Simulation summary

second transition state in the aqueous cleavage of the Si-Si bond of SiF3-SiH3 (a cluster model of silicon) by HF with H3O⁺, 3 further explicit waters, etchant at 1 mol/L, its parts already together, associative path; at this point: Si-Si breaks and H transfer | B3LYP-D4/C-PCM | Si–Si(leaving group) distance: 3.206 Å | unsigned wavenumber of the imaginary mode: 218 1/cm
second intermediate of Si–Si bond scission in SiF₃–SiH₂F (Si cluster model) by aqueous OH⁻, 3 further explicit waters, etchant at 1 mol/L, associative path; at this point: with the bond broken and a new group on the center | B3LYP-D4/C-PCM | Si–Si(leaving group) distance: 4.409 Å | interatomic distance between Si and O in the new bond: 1.574 Å | entering group–reaction centre–leaving group bond angle: 89 deg